Simulation summary

r²SCAN gives Cr on Si's site at the Si core of the Lomer edge dislocation in SiC [F-43m] (Burgers vector 1/2⟨110⟩, line along ⟨110⟩, glide plane (001), core structure: 5/7 ring, one defect per 12.3 Å of line) (remark: this method missed its lab check in Si; the crystal between the cell's cores is strongly sheared) a segregation energy to the dislocation for charge state 0, sign chosen so that positive means attraction of 0.72 eV.
r²SCAN predicts that V on Si's site at the perfect 60° dislocation in Si [Fd-3m] (Burgers vector 1/2⟨110⟩, line along ⟨110⟩, glide plane (111), core structure: glide set, with a 5/7 ring and its core atoms paired along the line, one defect per 15.4 Å of line) (remark: this method missed its lab check) has a segregation energy to the dislocation for charge state 0, sign chosen so that positive means attraction of 1.53 eV.